Simulation summary

- ordered HfSi0.5Ge0.5 (No. 123): r²SCAN B0 124 GPa
- CoPt2Cu (I4/mmm): EAM (force field) B0 215 GPa
- La2PdRh (No. 6): MACE-MPA-0 (machine-learned potential) B0 66 GPa
- Ti8AgPdZn2 (No. 139): r²SCAN B0 130 GPa